{"compound": "interstitial H near the nitrided SiO2/4H-SiC(11-20) interface", "system": "4.9 Å inside a-SiO2 from interface 2, coordinated by 1 O (q = +1) or 1 Si (q = -1)", "method": "TASK", "remark": "one site in one model; a metastable level in HSE06; its depth differs with its charge; the same calculation in HSE06 missed its lab check", "0/-1 CTL referenced to the 4H-SiC VBM [eV]": 1.38}